First-principles data

When orthorhombic Ta₃VS₁₀ (Pmm2, No. 25) (at 4 GPa) is calculated with DFT (PBE), the cell parameter a is 4.558 Å, the unit cell dimension b is 8.683 Å, the cell length c is 7.477 Å, the density is 5.130 g/cm^3, the mean nearest-neighbour distance is 2.295 Å and the shortest center-to-vertex distance in the Ta coordination polyhedron is 2.247 Å.
When trigonal Al₈P₂As₃Sb₃ (P3m1, No. 156) (uniaxial strain ∥ [0001]: -2.4%) is calculated with PET-MAD-S 1.6 (machine-learned potential), the atomic volume is 24.3 Å3/atom.
We ran DFT-LDA on tetragonal LiVNbO₄ (P4₃22, No. 95) (remark: not the ground state) and found that its magnetic moment is 0.40 Bohr magnetons per atom.
We ran r2SCAN meta-GGA on monoclinic Zn₂Hg₂Se₃Te (Pm, No. 6) (uniaxial strain ∥ [100]: -2.4%) and found that its atomic volume is 27.2 Å3/atom.
When trigonal Ga₄N₃Sb (P3m1, No. 156) is calculated with r2SCAN meta-GGA, the near-Fermi-level density of states (DOS, window half-width ≈ 0.2 eV) is 0.121 states/eV per atom.
We ran HSE06 hybrid DFT on monoclinic Si₂GeO₆ (C2, No. 5) and found that its computed band-gap energy is 6.70 eV.
We ran DFT (PBEsol) on hexagonal CdZn₂Te₃ (P6₃mc, No. 186) (remark: without LO-TO splitting) and found that its highest optical phonon frequency at Γ is 196 cm⁻¹.
We ran DFT (PBEsol) on tetragonal HfTaN₂ (P4/mmm, No. 123) and found that its ΔHf is -1.52 eV/atom.
When cubic K₂SnBr₆ (Fm3̄m, No. 225) (biaxial ε∥ = +1.6%, (001) plane) is calculated with r2SCAN meta-GGA (remark: doubtful), the hole effective mass (harmonic mean over directions) is 1.137 m_e.
We ran PBE+rVV10L on cubic Ba₂ZrPbO₆ (Fm3̄m, No. 225) (biaxial ε∥ = -1%, (001) plane) (remark: doubtful) and found that its electron effective mass is 0.36 m_e.
When TaNb (Cmmm) is calculated with r2SCAN meta-GGA (remark: without LO-TO splitting), the highest optical phonon frequency at Γ is 168 cm⁻¹.
When tetragonal CaPbAl₄S₈ (P422, No. 89) is calculated with HSE06@PBE, the computed minimum direct band gap is 4.301 eV.